First-principles data

1. rhombohedral HfTiNi$_2$Si$_2$(11$\bar{2}$0) slab (R3m, #160), 4.0 Å thick film: PBEsol ionisation energy 4.00 eV
2. Hg3Zn2Te5 (C2), (100) surface, 15.0 Å film: HSE06 ionisation energy 5.76 eV
3. MgLa$_2$HfO$_6$, (11-20) film, ~11 Å thick: r2SCAN ionisation energy 6.06 eV
4. rhombohedral La$_2$NiTiO$_6$(11$\bar{2}$0) slab (R$\bar{3}$, #148), 11.1 Å thick film: PBEsol (remark: not the ground state) ionisation energy 4.79 eV
5. Ga5N2P2Sb (R3m), (11-20) surface, 3.6 Å film: BEEF-vdW ionisation energy 5.48 eV
6. Ga4BP5 (R3m), (11-20) surface, 7.4 Å film: r2SCAN ionisation energy 5.58 eV
7. Cd4HgSeTe4 (Imm2), (010) surface, 11.4 Å film: HSE12 ionisation energy 5.87 eV
8. Hg4ZnS5 (I-4m2), (100) surface, 8.1 Å film: r2SCAN ionisation energy 5.73 eV
9. orthorhombic SrN$_6$(010) slab (Fddd, #70), 5.7 Å thick film: r2SCAN ionisation energy 6.01 eV
10. monoclinic Ba$_2$Ti$_3$Se$_8$(110) slab (C2/m, #12), 19.8 Å thick film: PBEsol ionisation energy 4.42 eV
11. monoclinic FeSbSe(010) slab (P2$_1$/c, #14), 9.0 Å thick film: HISS ionisation energy 4.81 eV
12. Al2O3 (Cmc21), (100) surface, 9.7 Å film: optB88-vdW ionisation energy 8.82 eV
13. SnSSe, As at the S position in a sheet, 1/12 substitution: PBEsol ionisation energy 6.03 eV
14. tetragonal KTlCl$_4$(101) slab (I4$_1$/a, #88), 12.6 Å thick film: WC ionisation energy 6.86 eV
15. Tl2Pb2Se3 (C2/m), (110) surface, 12.4 Å film: PBEsol ionisation energy 4.53 eV
16. ZnAlSbTe (R3m), (11-20) surface, 4.3 Å film: PBEsol ionisation energy 5.26 eV
17. CaTlI3, sheet: HSE06 ionisation energy 6.53 eV
18. tetragonal Cs$_2$VF$_4$(100) slab (I4/mmm, #139), 4.2 Å thick film: r2SCAN+D3(BJ)-ATM (remark: not the ground state) ionisation energy 1.48 eV
19. Y2CS (P63/mmc), (11-20) surface, 5.5 Å film: LDA ionisation energy 3.62 eV
20. hexagonal Ca$_2$Cu$_2$AsSb(11$\bar{2}$0) slab (P$\bar{6}$m2, #187), 4.3 Å thick film: r2SCAN ionisation energy 4.08 eV
21. Ca2ZrSnS6 (P21/c), (010) surface, 14.0 Å film: r2SCAN ionisation energy 6.33 eV
22. MgBiS$_2$Br, (100) film, ca. 13 Å thick, in the ordered crystal's own setting, outermost Bi sites occupied by In: PBEsol ionisation energy 5.43 eV
23. CsBrF6 (R-3m), (11-20) surface, 8.6 Å film: PBEsol ionisation energy 7.94 eV
24. orthorhombic ordered Na$_{0.8}$Li$_{0.2}$I(100) slab (Immm, #71), 8.9 Å thick film: PBEsol ionisation energy 5.71 eV
25. tetragonal SrCuSeF(100) slab (P4/nmm, #129), 8.0 Å thick film: HSE06 ionisation energy 4.47 eV
26. orthorhombic In$_4$AlP$_4$Sb(100) slab (Imm2, #44), 8.4 Å thick film: LDA ionisation energy 4.82 eV
27. trigonal CsSrSbBr$_6$(11$\bar{2}$0) slab (P312, #149), 11.4 Å thick film: LDA (remark: doubtful: the cells may differ in a second way, such as a distortion that only some of them made, so their differences needn't come from the stated change) ionisation energy 6.42 eV
28. trigonal HfZr$_2$S$_6$ (P$\bar{3}$1m, #162), sheet, 1L nanosheet: LDA ionisation energy 6.58 eV
29. rock-salt SrPo(001) slab, 13.5 Å thick film: HSE06 ionisation energy 4.82 eV
30. orthorhombic Pb$_3$O$_4$(100) slab (Pbam, #55), 13.6 Å thick film: PBEsol ionisation energy 6.05 eV
31. BaMoF6 (R-3m), (11-20) surface, 7.5 Å film: r2SCAN ionisation energy 5.63 eV
32. orthorhombic BaCaCdSb$_2$(100) slab (Cmc2$_1$, #36), 9.4 Å thick film: WC ionisation energy 3.52 eV